Simulation summary

orthorhombic Ti$_{3}$CN$_{2}$ [No. 71], (010) slab by r²SCAN → adsorption energy of CO by r2SCAN -0.68 eV
Sr2Sc2(B2O5)(BO3)2 [P-1] by r2SCAN+rVV10 → bulk modulus 117 GPa
orthorhombic HoBiSe$_{3}$ [No. 62] by r2SCAN+rVV10 → shear modulus 17 GPa, Young's modulus 46 GPa
rhombohedral BiAlO$_{3}$ [No. 161] by G0W0 with the Wannier-Mott model (from r2SCAN) (remark: with the binding by the Wannier-Mott model) → computed optical gap by G0W0 and the Bethe-Salpeter equation 4.19 eV, energy of the lowest direct exciton by G0W0 and the Bethe-Salpeter equation 4.26 eV
rhombohedral Hf$_{2}$ZrN$_{2}$ [No. 166], (0001) slab, slab: large by the study of adsorption in BEEF-vdW (on RPBE's structures) → spread of the adsorption energy of O over BEEF-vdW's ensemble 0.39 eV
hexagonal Hf$_{2}$InB [No. 194] by r²SCAN → net magnetic moment 0.00 μB per atom
Ca4DyO(BO3)3 [Cm], (010) surface by r2SCAN+rVV10 (remark: from the mean of two faces 0.7 eV apart; a learned potential puts a cut that couldn't be used 0.32 J/m² lower; 4f levels left out) → semilocal electron affinity 1.10 eV, semilocal ionisation energy 6.20 eV
G-phase Ti$_{6}$Ni$_{16}$Si$_{7}$ by r²SCAN → net magnetic moment 0.00 μB per atom
tetragonal Sc$_{4}$ZrNi$_{2}$Bi [No. 140] by r²SCAN (remark: the magnetic order is undecided) → net magnetic moment 0.04 μB per atom
NiF3 [R-3] by r²SCAN → largest atomic moment 1.57 μB, magnetisation 0.27 T, lead of parallel spins over the best other order 12.2 meV per magnetic atom
monoclinic BaMn(AsO$_{4}$)$_{2}$ [No. 12] by r2SCAN+U → computed least direct gap 2.34 eV
tetragonal LiAgO [No. 139] by HSE → computed least direct gap 3.03 eV, computed band gap with spin-orbit coupling 2.39 eV
chalcopyrite cadmium germanium diarsenide, (114) slab by r2SCAN+rVV10 (remark: may be polar) → surface energy 0.83 J/m²
monoclinic La$_{8}$Zn$_{7}$C$_{8}$Bi [No. 8] by r²SCAN → shear modulus 25 GPa, Young's modulus 67 GPa
tetragonal La$_{3}$ZrPd$_{12}$ [No. 123] by r²SCAN → net magnetic moment 0.00 μB per atom
anatase titanium(IV) oxide, (100) slab by r2SCAN+rVV10 → surface energy 0.91 J/m² [experiment: TiO2 (anatase, I41/amd): mean surface energy 0.74 J/m² (anhydrous surface)]
Bi4Ge3O12 [I-43d] by r²SCAN → depth of the self-trapped electron's level 2.32 eV, electron self-trapping energy 0.44 eV, depth of the level of an electron self-trapped on Bi 0.00 eV
monoclinic yttrium sesquibromide (Y$_{2}$Br$_{3}$) [No. 12] by HSE → computed band gap 1.18 eV
monoclinic barium selenite (BaSeO$_{3}$) [No. 11] by r²SCAN → bulk modulus 50 GPa
HfO2 [Pbcn], (021) surface by r²SCAN → surface energy 1.61 J/m²
post-perovskite calcium iridate, (010) slab by r²SCAN (remark: on (010), next to Ca and O) → barrier to splitting gaseous H2 in r2SCAN 0.125 eV, barrier to splitting adsorbed H2 in r2SCAN 0.28 eV, transition-state energy for splitting H2 in r2SCAN 0.13 eV, energy of H2's fragments side by side in r2SCAN -0.74 eV
Y2V2O7 [Fd-3m] by r²SCAN → formation energy -3.26 eV per atom
Zr3TaN4 [Pm-3m] by r²SCAN → volume 11.7 Å³ per atom
GdPd2Al3 [P6/mmm], (11-20) surface by r²SCAN → work function 4.17 eV
monoclinic BaWN$_{3}$ [No. 14] by r²SCAN → shear modulus 34 GPa, Young's modulus 87 GPa
orthorhombic dilithium metasilicate (Li$_{2}$SiO$_{3}$) [No. 36], neutral Vac$_{O}$ by HSE → change of the net moment by a vacancy 0.00 μB
tetragonal MgHgSn$_{2}$As$_{4}$ [No. 82] by r2SCAN+rVV10 → bulk modulus 56 GPa
orthorhombic TmCoGe [No. 62], (101) slab by r²SCAN → work function 3.18 eV
tetragonal SrSc$_{2}$Pt$_{3}$ [No. 123] by r²SCAN → volume 19.8 Å³ per atom
monoclinic CaSm$_{2}$Mo$_{4}$O$_{16}$ [No. 15], (001) slab by HSE06, as a correction to r2SCAN (remark: the crystal distorts in a learned potential; 4f levels left out) → electron affinity by HSE06 3.23 eV, ionisation energy by HSE06 at the most stable face 8.18 eV
monoclinic NiPdSi$_{2}$ [No. 11], Mg$_{i}$ by r²SCAN (remark: with one Si atom pushed out of its site, with the framework broken) → binding energy of one added Mg atom -1.58 eV
monoclinic Sr$_{2}$Pd$_{6}$Ge [No. 12], N$_{i}$ by r²SCAN → binding energy of one added N atom -1.20 eV, volume that one added N atom takes up 12.2 Å³, change of the cell's net moment with one N atom added 0.00 μB